HSE06 on r2SCAN geometries run on amorphous In-Ga-Zn-O (In:Ga:Zn = 1:4:1), O atom (neighbours Ga at 1.85 Å (which has 4 O), Ga at 1.92 Å (4 O), Ga at 2.06 Å (4 O); 2.32 Å from the defect) at an O vacancy holding one H (charge +1; as H on metal; the missing O was bonded to 3 Ga and 1 Zn; nearest metals Ga at 1.8 Å, Ga at 2.0 Å, Ga at 2.4 Å, Zn at 2.6 Å and Ga at 3.6 Å) (remark: such values missed their lab check; a learned potential made the glass) finished: quadrupole coupling C_Q of ¹⁷O = 6.38 MHz, field-gradient asymmetry η = 0.62
r2SCAN with semicore states run on amorphous ternary oxide containing indium and zinc in a mole ratio of 5 to 1, O atom (bonded to 3 In and 1 Zn at 2.01 to 2.24 Å), pristine, quenched model 4 (remark: such values missed their lab check; a learned potential made the glass) finished: quadrupole coupling C_Q of ¹⁷O = 2.55 MHz